rutile TiO₂, (111) film clamped to the lattice of IrO2, space group Cm by PBEsol (remark: not checked against measurements; its symmetry isn't settled) => wavenumber of the lowest-lying optic mode at the Brillouin-zone centre (24-atom cell, no LO–TO splitting) 15 cm^-1, frequency of the highest zone-center optical mode (24 atoms per cell, no LO/TO splitting) 819 cm^-1
Be-alloyed rock-salt MgO containing 2 Be in place of Mg per 16 formula units, one quasi-random cell, (111) film clamped to the lattice of TiN, space group P1 by PBEsol (remark: not checked against measurements) => wavenumber of the lowest-lying optic mode at the Brillouin-zone centre (32-atom cell, no LO–TO splitting) 195 cm^-1, frequency of the highest zone-center optical mode (32 atoms per cell, no LO/TO splitting) 847 cm^-1
perovskite SrTiO₃ with 6 Ti replaced by Zr in a supercell of 8 formula units, one quasi-random cell, stress-free, space group P21 by PBEsol (remark: not checked against measurements) => wavenumber of the lowest-lying optic mode at the Brillouin-zone centre (40-atom cell, no LO–TO splitting) 67 cm^-1, frequency of the highest zone-center optical mode (40 atoms per cell, no LO/TO splitting) 791 cm^-1
perovskite CaHfO3, (110) film at -2% biaxial strain, space group Pnma by PBEsol (remark: not checked against measurements) => wavenumber of the lowest-lying optic mode at the Brillouin-zone centre (20-atom cell, no LO–TO splitting) 82 cm^-1, frequency of the highest zone-center optical mode (20 atoms per cell, no LO/TO splitting) 803 cm^-1
BaTiO₃ in its perovskite form, (001) film at 0% biaxial strain, space group R3m by PBEsol (remark: not checked against measurements) => wavenumber of the lowest-lying optic mode at the Brillouin-zone centre (20-atom cell, no LO–TO splitting) 100 cm^-1, frequency of the highest zone-center optical mode (20 atoms per cell, no LO/TO splitting) 768 cm^-1
anatase TiO₂ co-doped with 1 Al on Ti and 1 Cl on O sites per 16 formula units, lowest arrangement found, stress-free, space group P1 by PBEsol (remark: not checked against measurements) => wavenumber of the lowest-lying optic mode at the Brillouin-zone centre (48-atom cell, no LO–TO splitting) 65 cm^-1, frequency of the highest zone-center optical mode (48 atoms per cell, no LO/TO splitting) 930 cm^-1
Ruddlesden-Popper Sr₂TiO₄ with 2 Ti replaced by Hf per 4 formula units, lowest arrangement found, stress-free, space group P21/c by PBEsol (remark: not checked against measurements) => wavenumber of the lowest-lying optic mode at the Brillouin-zone centre (28-atom cell, no LO–TO splitting) 63 cm^-1, frequency of the highest zone-center optical mode (28 atoms per cell, no LO/TO splitting) 820 cm^-1
perovskite BaTiO₃:Y,Ta (1 Y_Ti + 1 Ta_Ti per 8 f.u.), lowest arrangement found, stress-free, space group Cm by PBEsol (remark: not checked against measurements) => wavenumber of the lowest-lying optic mode at the Brillouin-zone centre (40-atom cell, no LO–TO splitting) 79 cm^-1, frequency of the highest zone-center optical mode (40 atoms per cell, no LO/TO splitting) 835 cm^-1
anatase TiO₂ supercell of 12 formula units with 2 Ti replaced by Nd and 1 O vacancy, lowest arrangement found, stress-free, space group P1 by PBEsol (remark: not checked against measurements; the anatase cell is partly reconstructed) => wavenumber of the lowest-lying optic mode at the Brillouin-zone centre (35-atom cell, no LO–TO splitting) 58 cm^-1, frequency of the highest zone-center optical mode (35 atoms per cell, no LO/TO splitting) 875 cm^-1
Sr₂TiO₄ in the Ruddlesden-Popper structure, stress-free, space group I4/mmm by PBEsol (remark: not checked against measurements) => wavenumber of the lowest-lying optic mode at the Brillouin-zone centre (28-atom cell, no LO–TO splitting) 69 cm^-1, frequency of the highest zone-center optical mode (28 atoms per cell, no LO/TO splitting) 814 cm^-1
rutile TiO₂, (101) film strained 25% of the way to the lattice of WO2, space group P1 by PBEsol (remark: not checked against measurements; its symmetry isn't settled) => wavenumber of the lowest-lying optic mode at the Brillouin-zone centre (24-atom cell, no LO–TO splitting) 14 cm^-1, frequency of the highest zone-center optical mode (24 atoms per cell, no LO/TO splitting) 781 cm^-1
anatase polymorph of TiO₂ doped substitutionally with 1 La (for Ti) and interstitially with 1 Li per 8 formula units, lowest arrangement found, stress-free, space group P1 by PBEsol (remark: not checked against measurements) => wavenumber of the lowest-lying optic mode at the Brillouin-zone centre (25-atom cell, no LO–TO splitting) 55 cm^-1, frequency of the highest zone-center optical mode (25 atoms per cell, no LO/TO splitting) 845 cm^-1
perovskite CaTiO₃ with 4 Ti replaced by Hf in a supercell of 8 formula units, one quasi-random cell, stress-free, space group P1 by PBEsol (remark: not checked against measurements) => wavenumber of the lowest-lying optic mode at the Brillouin-zone centre (40-atom cell, no LO–TO splitting) 75 cm^-1, frequency of the highest zone-center optical mode (40 atoms per cell, no LO/TO splitting) 815 cm^-1
NaTaO₃ in its perovskite form, (001) film at +1% biaxial strain, space group P21/m by PBEsol (remark: not checked against measurements) => wavenumber of the lowest-lying optic mode at the Brillouin-zone centre (20-atom cell, no LO–TO splitting) 29 cm^-1, frequency of the highest zone-center optical mode (20 atoms per cell, no LO/TO splitting) 930 cm^-1
La/Al co-doped SrTiO₃ perovskite (1 La replacing Sr and 1 Al replacing Ti per 4 f.u.), lowest arrangement found, (111) film at 0% biaxial strain, space group P1 by PBEsol (remark: not checked against measurements; for one orientation of the dopants) => wavenumber of the lowest-lying optic mode at the Brillouin-zone centre (20-atom cell, no LO–TO splitting) 53 cm^-1, frequency of the highest zone-center optical mode (20 atoms per cell, no LO/TO splitting) 810 cm^-1
TiO₂/GeO₂ superlattice (rutile phase, (100) stacking), 2 and 1 cation planes in turn, stress-free, space group Pnnm by PBEsol (remark: not checked against measurements) => wavenumber of the lowest-lying optic mode at the Brillouin-zone centre (36-atom cell, no LO–TO splitting) 76 cm^-1, frequency of the highest zone-center optical mode (36 atoms per cell, no LO/TO splitting) 805 cm^-1